Computed values

| formula | system | functional | remark | ¹¹⁵In quadrupolar coupling constant C_Q [MHz] | EFG tensor asymmetry |
|---|---|---|---|---|---|
| InGaZnO4 in a low-density amorphous state at 5.53 g/cm³ | In atom (bonded to 5 O at 2.06 to 2.36 Å), defect-free quenched configuration #8 | r²SCAN | such values missed their lab check, which had only other elements; a learned potential made the glass | 471 | 0.34 |